First-principles data

Compound  Case  Method  Total spin moment per cell [μB]  Highest spin moment of any atom [μB]
rhombohedral tetraaluminium tricarbide  Cr_{Al} defect (4-fold site), sublattice concentration 1/36  DFT (r2SCAN)  3  2.276